Simulation summary

According to PBEsol on r2SCAN+rVV10 geometries, an unsupported (111) nanosheet comprising 5 cationic layers of orthorhombic Pbcn-ZrO2 (2 adsorbed H2O per face per 48 Å² surface unit cell, indices based on a 5.0 × 5.6 × 5.2 Å unit cell) (remark: not checked against measurements; the Pbcn crystal isn't quite a minimum; it may have no barrier to the lower form; sensitive to the arrangement of H; only metastable) has an absolute value of the vacuum-level discontinuity across the film of 0.00 eV.
According to r2SCAN on r2SCAN+rVV10 geometries, an unsupported 6-cation-layer HfO2 (001) slab cleaved from the tetragonal P42/nmc phase (2 adsorbed HCl per face per 25 Å² surface unit cell, indices based on a 3.6 × 3.6 × 5.2 Å unit cell) (remark: not checked against measurements; sensitive to the arrangement of H) has an absolute value of the vacuum-level discontinuity across the film of 0.01 eV.